Calculated properties

near-interfacial O_i defect in an a-La2O3/a-SiO2 stack, 2.7 Å into the amorphous La2O3 from interface 1, bonded to 2 La + 1 O at charge 0, bonded to 3 La + 1 Si at charge -2, Fermi level at the VBM of amorphous La2O3, against O2 molecules by HSE06 (remark: one site in one model; not checked against measurements) → E_f (q = 0) 0.01 eV, E_f (q = -1) 1.94 eV